First-principles data

Within GGA-PBEsol, Rb2BaPb2Te4 [C2/m] is found to have a mean distance from the Rb site to its 14 nearest neighbours of 4.115 Å. monoclinic rubidium calcium manganese telluride (Rb2CaMn2Te4) [C2/m, #12] was studied in r²SCAN, where its mean distance from the Rb site to its 14 nearest neighbours equals 4.076 Å.